Within WC, the point defect O_i (q = 0) in BaCaLa2Rh [No. 123] (30-atom cell, from the pure elements) (remark: doubtful: it includes the strain energy of another functional's geometry) is found to have a formation energy of -5.36 eV.